DFT results

1. ZrHfGe2 (Pmmm, #47): PET-MAD-S 1.6 (machine-learned potential) formation enthalpy -0.51 eV/atom